DFT results

With HSE06 hybrid DFT, we obtain for a two-dimensional crystal of HfZrSe$_{4}$ (uniaxial Δa/a$_{0}$ = +3% at fixed transverse dimensions, with a the shortest lattice vector) an electron affinity of 4.88 eV.
With rev-vdW-DF2, we obtain for a two-dimensional crystal of SnPtSe$_{4}$ (+1.2% in-plane biaxial strain) an electron affinity of 4.84 eV.
Calculations on a two-dimensional crystal of Ga$_{4}$Te$_{2}$SeS (+1.2% in-plane biaxial strain) with HSE06@PBE (remark: doubtful) yield an electron affinity of 3.67 eV.
With rev-vdW-DF2, we obtain for a two-dimensional crystal of CoSBr an electron affinity of 5.85 eV.
Calculations on a two-dimensional crystal of InAl$_{2}$GaSe$_{6}$ with HSE06 hybrid DFT (remark: doubtful) yield an electron affinity of 5.12 eV.
Calculations on a sheet of Mo3S4Se2 (-1% biaxial strain in its plane) with HSE06@PBE (remark: doubtful) yield an electron affinity of 3.76 eV.
Calculations on a two-dimensional crystal of B$_{2}$PN with DFT (PBE) yield an electron affinity of 3.18 eV.
With vdW-DF-cx, we obtain for a two-dimensional crystal of Bi (remark: doubtful: the k-points may have missed a band edge, or a crossing of bands) an electron affinity of 3.38 eV.
Calculations on a two-dimensional crystal of GaSe with DFT (PBE) yield an electron affinity of 3.98 eV.
With SCAN, we obtain for a two-dimensional crystal of Bi$_{2}$Te$_{3}$ (+2% in-plane biaxial strain) an electron affinity of 4.79 eV.
With LDA+U, we obtain for a two-dimensional crystal of NiClI (remark: doubtful) an electron affinity of 5.51 eV.
Calculations on a two-dimensional crystal of WTe$_{2}$ with HSE06@PBE yield an electron affinity of 3.09 eV.
Calculations on a two-dimensional crystal of GeS with DFT (PBE) yield an electron affinity of 3.34 eV.
Calculations on a two-dimensional crystal of HfS$_{2}$ (in-plane uniaxial ε = +3%, ⊥ shortest lattice translation) with HSE06 hybrid DFT yield an electron affinity of 4.86 eV.
Calculations on a sheet of GeSe with HSE06@PBE yield an electron affinity of 3.14 eV.
Calculations on a two-dimensional crystal of Bi$_{6}$SSe$_{2}$Te$_{6}$ with DFT (PBEsol) (remark: doubtful) yield an electron affinity of 4.37 eV.
Calculations on a two-dimensional crystal of Bi$_{3}$GaTe$_{6}$ with DFT (PBEsol) yield an electron affinity of 4.89 eV.
With HSE06@PBE, we obtain for a two-dimensional crystal of SnSSe (+2.4% uniaxial strain along the shortest lattice vector) (remark: doubtful) an electron affinity of 5.36 eV.
With HSE06@PBE, we obtain for a two-dimensional crystal of Hf$_{2}$SSe$_{3}$ an electron affinity of 4.70 eV.
Calculations on a sheet of WMoSe4 with SCAN yield an electron affinity of 3.85 eV.
Calculations on a two-dimensional crystal of Ga$_{2}$SeS with r2SCAN meta-GGA (remark: doubtful) yield an electron affinity of 3.50 eV.
With HSE06 hybrid DFT, we obtain for a two-dimensional crystal of Sb$_{2}$SeTe$_{2}$ (+3% in-plane biaxial strain) (remark: doubtful) an electron affinity of 4.48 eV.
Calculations on a two-dimensional crystal of CuI (in-plane uniaxial ε = +1.5%, ⊥ shortest lattice translation) with DFT (PBE) yield an electron affinity of 2.72 eV.
Calculations on a two-dimensional crystal of GeSb$_{2}$S$_{4}$ with DFT (PBEsol) (remark: doubtful) yield an electron affinity of 4.97 eV.